With DFT-PBEsol, we obtain for orthorhombic Pb2PTaO6 (Amm2) an electron effective mass of 0.48 electron masses.
With DFT-PBE, we obtain for Sc4Ga3BN8 (Pm) (at 3 GPa) an electron effective mass of 0.35 electron masses.
With PBE+D3, we obtain for rutile-type ZnF2 (+3% uniaxial strain along [001]) an electron effective mass of 0.42 electron masses.
Calculations on rhombohedral BaPtF6 (R-3) with DFT-PBE (remark: doubtful) yield an electron effective mass of 2.51 electron masses.
Calculations on tetragonal SrYGaO4 (I4mm) (at 8 GPa) with DFT (LDA) yield an electron effective mass of 0.56 electron masses.
With DFT (r2SCAN), we obtain for monoclinic Ga5AlP5As (Cm) (remark: doubtful) an electron effective mass of 0.26 electron masses.
With DFT (r2SCAN), we obtain for cubic NaI (Fm-3m) an electron effective mass of 0.28 electron masses.
With DFT (r2SCAN), we obtain for cubic Cs2AgInCl6 (Fm-3m) (on the lattice of Cs2AgInBr6) an electron effective mass of 0.32 electron masses.
Calculations on monoclinic Pb2WO5 (C2/m) with DFT-PBEsol yield an electron effective mass of 1.08 electron masses.
With r2SCAN+rVV10, we obtain for tetragonal YAl4N5 (I4/m) an electron effective mass of 0.41 electron masses.
With PBE+D3(BJ), we obtain for orthorhombic AlB7N8 (Cmm2) (-3% uniaxial strain along [001], other dimensions held) an electron effective mass of 0.72 electron masses.
Calculations on KYHf2O6 (Amm2) (at 15 GPa) with DFT-PBE (remark: doubtful) yield an electron effective mass of 0.74 electron masses.
Calculations on tetragonal ordered Hf0.75Zr0.25O2 (P-4m2) (+2.4% biaxial strain in the (001) plane) with DFT-PBE yield an electron effective mass of 0.96 electron masses.
With DFT (LDA), we obtain for monoclinic ordered ZnS0.75Se0.25 (Pm) (+1.5% uniaxial strain along [001], other dimensions held) an electron effective mass of 0.16 electron masses.
Calculations on monoclinic ScCu2InO4 (P2/m) (-0.5% biaxial strain in the (001) plane) with mBJ yield an electron effective mass of 0.71 electron masses.
With LDA+U, we obtain for orthorhombic BaSnTi2O6 (Pmm2) (remark: doubtful) an electron effective mass of 0.90 electron masses.
Calculations on Ga4PAs2Sb (I-42m) with DFT-PBEsol yield an electron effective mass of 0.04 electron masses.
Calculations on tetragonal Li4AsH (I41/a) (-1.5% uniaxial strain along [001]) with PW91 yield an electron effective mass of 0.32 electron masses.
Calculations on orthorhombic B2NP (Pmm2) with PBE+D3(BJ) (remark: doubtful: the k-points may have missed a band edge, or a crossing of bands) yield an electron effective mass of 0.58 electron masses.
With DFT-PBE, we obtain for B2 RbCl (+1% biaxial strain in the (110) plane) an electron effective mass of 0.37 electron masses. In experiments on unstrained RbCl (Fm-3m), the electron mass is 1 m_e (polaron mass, low magnetic field, approximate, cyclotron resonance).
With GFN1-xTB (tight binding), we obtain for rhombohedral GeSi13 (R3m) an electron effective mass of 0.35 electron masses.
Calculations on 2H beta-GaSe (at 1 GPa) with DFT (LDA) yield an electron effective mass of 0.32 electron masses. When GaSe (hexagonal, P63/mmc) at ambient pressure is measured, the electron mass is 1.6 m_e (along c).
With PBE+D3(BJ), we obtain for Ga2AlAs3 (C222) an electron effective mass of 0.05 electron masses.
With DFT-PBEsol, we obtain for orthorhombic ordered Sn0.25Si0.75C (Amm2) (+1.6% uniaxial strain along [100]) an electron effective mass of 0.29 electron masses.